diamond (C), point defect Mo_C, charge -1, spin 1/2, about D2d symmetry, nucleus: Mo with 12 C at 1.86 to 2.59 Å, part of the defect and with the most spin; HSE (remark: transition-metal guests' couplings missed their lab check; the orbital term is left out, and may be large); smallest-magnitude principal component of the molybdenum-95 hyperfine interaction 0.12 MHz; ⁹⁵Mo HFC tensor principal component (intermediate in magnitude) 70.5 MHz; ⁹⁵Mo HFC tensor principal component (largest in magnitude) 70.5 MHz; core spin-polarisation contribution to A_iso(⁹⁵Mo) 13.1 MHz